First-principles data

- clean Si0.5Ge0.5(001)-2×1, band of the Si-Si stretch of SiH2 bonded to C and Si (mixed with the motion of the slab's own bonds; one mode per cell) at the reacting site after the step SiH3CH3(g) → SiH2CH3* + H* (at the two atoms of one dimer (bare Si and bare Si)), 2.5 nm² cell: rev-vdW-DF2 (remark: the product may have lower forms) average bond length for the stretching mode 2.348 Å